First-principles data

* α-quartz silica, sulfur–sodium defect pair (S<sub>O</sub>–Na<sub>i</sub>), defect charge of -1: r2SCAN meta-GGA (remark: such values missed their lab check) ΔE<sub>B</sub>(O 1s) w.r.t. perfect bulk (initial-state approx., 1 atom, 3.8 Å from defect center) -0.06 eV, ΔE<sub>B</sub>(O 1s) w.r.t. perfect bulk (initial-state approx., 1 atom, 4.1 Å from defect center) -0.03 eV, ΔE<sub>B</sub>(O 1s) w.r.t. perfect bulk (initial-state approx., 1 atom, 4.4 Å from defect center) -1.17 eV, ΔE<sub>B</sub>(O 1s) w.r.t. perfect bulk (initial-state approx., 1 atom, 4.5 Å from defect center) -1.66 eV, ΔE<sub>B</sub>(O 1s) w.r.t. perfect bulk (initial-state approx., 1 atom, 4.8 Å from defect center) -1.54 eV, ΔE<sub>B</sub>(O 1s) w.r.t. perfect bulk (initial-state approx., 1 atom, 4.9 Å from defect center) -1.23 eV